ordered Mg₀.₂₅Zn₀.₇₅S (Pm-3m) by PBE -> formation energy from the elements -0.82 eV per atom
CdZn4S5 (R3m) by r2SCAN (remark: doubtful: it includes the strain energy of another functional's geometry) -> formation energy from the elements -0.92 eV per atom
SnCd₂S₃ (I4/mmm) by r2SCAN (remark: doubtful: it includes the strain energy of another functional's geometry) -> formation energy from the elements -0.59 eV per atom
ScSbSe₂Te (R3m) by SevenNet-0+D3(BJ) (machine-learned potential) -> formation energy from the elements -0.88 eV per atom